Calculated properties

Formula; Space group; Theory; Average partial charge on tungsten by Bader partitioning [e]; Average partial charge on germanium by Bader partitioning [e]
tungsten digermanide; I4/mmm, No. 139; DFT-r2SCAN; 0.36; -0.18